First-principles data

Q: What does TASK give for a carbon vacancy near the interface of SiO2 with the two polar faces of 4H-SiC in model 3 (5.8 Å into the 4H-SiC from interface 2, the C face, (000-1), of 4H-SiC against SiO2, at a site bonded to 4 Si) (remark: one site in one model; a metastable level in HSE06; the same calculation in HSE06 missed its lab check)?
A: The defect level (0/-1) above E_V of 4H-SiC is 2.58 eV and the defect level (-1/-2) above E_V of 4H-SiC is 2.29 eV.